{"compound": "O + Cl system (two neutral atoms in free space)", "system": "lowest-energy spin-unrestricted solution found", "method": "scalar-relativistic r2SCAN", "net number of unpaired electrons at 1.4 Å": 1}